{"formula": "HfMoI2Br5", "sg": "Pc", "xc": "r²SCAN+U+rVV10", "density [g/cm³]": 4.69}
{"formula": "Nb4VS8", "sg": "P63/mmc", "xc": "GGA-PBEsol", "density [g/cm³]": 5.01, "states at Fermi level [per eV per atom]": 0.36}